Computed values

We ran PBEsol+D3 on a nanosheet of CuSnO₂ (P4mm, #99) (3L) (remark: doubtful) and found that its work function is 5.1 eV.
When TaWMo₂ (Fm3̄m, #225) is calculated with DFT-PBEsol, the volume is 16 Å³ per atom.
When a nanosheet of MoSTe (Cm, #8) (2L) is calculated with DFT (LDA) (remark: doubtful), the electron effective mass is 0.82 electron masses.
When the (001) ZrTiO₄ surface (P2₁, #4) (slab thickness = 15.2 Å) is calculated with DFT-PBEsol, the ionization energy is 4.3 eV.
We ran PBE+D3(BJ) on a sheet of HfSeTe (P3m1) (3 layers) and found that its density of states within about 0.2 eV of the Fermi level is 0.220 states/eV per atom.
We ran DFT-PBE on the (101̄0) RhCo surface (P6₃/mmc, #194) (slab thickness = 4.6 Å) and found that its mean distance to the nearest neighbour is 2.476 Å, its distance between the film's outermost nuclei is 3.519 Å and its shortest distance between two atoms is 2.392 Å.
When YSc₄AlN₆ (Cm, #8) is calculated with DFT-PBE, the bulk modulus is 180 GPa.
We ran MACE-MPA-0 (machine-learned potential) on the (100) anti-K2NiF4-type Sr₄Sb₂O surface (slab thickness = 9.9 Å) and found that its surface energy is 0.6 J/m².
We ran DFT-PBE on Mg-site Ag (AgMg) (site 1 of 3) in Mg₇Ti (P6̄m2, #187) (1 out of 21) and found that its lattice constant a is 6.324 Å, its lattice constant c is 4.985 Å, its mean distance from the doped site to its 12 nearest neighbours is 3.088 Å and its change in volume per atom is -1.725 %.
When the (010) CaLaCu₄Ge₄ surface (C2/m, #12) (slab thickness = 6.3 Å) is calculated with DFT-PBE, the mean distance to the nearest neighbour is 2.566 Å, the distance between the film's outermost nuclei is 4.659 Å and the shortest distance between two atoms is 2.409 Å.
When the (100) WAs₂ surface (C2/m, #12) (slab thickness = 12.0 Å) is calculated with DFT-PBEsol, the work function is 4.7 eV.
When a nanosheet of InGaSe₂ (P3m1, #156) (3L) is calculated with HSE06+D3(BJ), the computed smallest direct gap is 1.592 eV.
When a neutral Nb vacancy (site 1 of 4) in HfTaNb4N6 (Amm2) (24-atom cell, from the pure elements) is calculated with DFT (r2SCAN) (remark: doubtful: it includes the strain energy of another functional's geometry), the formation energy is 2.8 eV.
We ran DFT-PBE on Zr₂GeSi₃N₈ (C2/m, #12) (remark: doubtful: the cell and its end members may not have kept one structure) and found that its energy of mixing from Ge3Si3N8 and Zr3Si3N8 in the R-3m structure is 62.54 meV/atom.
We ran SevenNet-0 (machine-learned potential) on the (110) surface of CoCuAl2 (P4/mmm) (8.0 Å film) and found that its surface energy is 1.3 J/m².
We ran DFT (r2SCAN) on the (112̄0) NbZrN₂ surface (P6̄m2, #187) (slab thickness = 4.6 Å) and found that its density of states within about 0.2 eV of the Fermi level is 0.730 states/eV per atom.